Simulation summary

- fluorinated monoclinic HfO2(-111), with 18.3 F per nm², after adding 3.1 HF per nm², one impact of a neutral 25 eV Ar atom, normal-incidence trajectory, lateral offset 1.60 Å from F (2.5 Å below top) and 0.76 Å from F (3.6 Å below top), T = 0 K: r2SCAN molecular dynamics (remark: not checked against measurements; one trajectory, not a mean) broken-bond count in the slab among the atoms that remain, after relaxation 0.00, number of bonds formed anew between the slab's remaining atoms, relaxed structure 1
- reconstructed amorphous SiO2 with F, one impact of a neutral 35 eV Ar atom, normal incidence, aimed 0.1 Å from the highest Si atom, on a line passing 0.89 Å from an F 0.8 Å above the top and 0.10 Å from an Si 0.4 Å below the top, slab at 0 K: r2SCAN molecular dynamics (remark: not checked against measurements; one trajectory, not a mean; a learned potential made the glass) broken-bond count in the slab among the atoms that remain, after relaxation 1, number of bonds formed anew between the slab's remaining atoms, relaxed structure 2